Computed values

## Rh₃Sn(101̄0) surface (P6₃/mmc), t_film = 14.5 Å
DFT-r2SCAN results
electron work function: 4.68 eV

## MnPd4 (I4/m), (110) surface, 4.3 Å film
N12 results
remark: not the ground state
electron work function: 4.42 eV